Computed values

| formula | case | functional | remark | energy of the transition state less that on the clean surface, both relative to the gas [eV] |
|---|---|---|---|---|
| elementary step N2H4* + Cl* ⟶ NH2NH* + HCl* on Cl-precovered Mo(321) at 7.2 Cl per nm² | slab cell with a surface area of 1.11 nm² | r2SCAN+rVV10//rev-vdW-DF2 | the same calculation in rev-vdW-DF2 missed its lab check on clean surfaces' barriers; the barrier may be too high, as the path starts above the reactants' lowest state; it binds differently on the clean surface; the clean surface's value is doubtful | 0.52 |